Calculated properties

compound	space group	theory	result
SrBi₂Sc₂O₇	#155	r²SCAN+D3(BJ)	V/N 18.3 Å^3/atom
SrPb3O4	I4mm	HSE06 hybrid DFT	calculated VBM–CBM gap 2.77 eV